Computed values

| Compound | Case | Functional | Remark | Result |
|---|---|---|---|---|
| CH3OH adsorbed on Ru(10-15) precovered with 1.2 dmpd per nm² | 1.69 nm² cell, dmpd: 2,4-dimethylpentadienyl | RPBE//rev-vdW-DF2 | the same calculation in rev-vdW-DF2 missed its lab check on clean surfaces | energy of adsorption (negative = exothermic) -0.32 eV |
| cyclo-C(CHCHO)CHCHCHCH adsorbed on Rh(100) | - | r2SCAN+rVV10//rev-vdW-DF2 | the same calculation in rev-vdW-DF2 missed its lab check | energy of adsorption (negative = exothermic) -5.60 eV; energy of formation from H2O(g), CH4(g) and H2(g) 5.83 eV |
| MoOCl3 adsorbed on Mo(110) precovered with 10.7 NH per nm² | 1.12 nm² cell | optB88-vdW//rev-vdW-DF2 | the same calculation in rev-vdW-DF2 missed its lab check on clean surfaces; the layer rearranges into a higher form than its reference, and a lower one may exist; it may split as it lands | energy of adsorption (negative = exothermic) -2.83 eV |
| N2 adsorbed on Ir(111) precovered with 7.8 Cl per nm² | 1.03 nm² cell | r2SCAN+rVV10//rev-vdW-DF2 | the same calculation in rev-vdW-DF2 missed its lab check on clean surfaces; the layer rearranges into a higher form than its reference, and a lower one may exist; the search may have missed a lower arrangement of the layer | energy of adsorption (negative = exothermic) -0.42 eV; adsorption energy relative to that on the clean surface (positive = destabilized) 0.36 eV |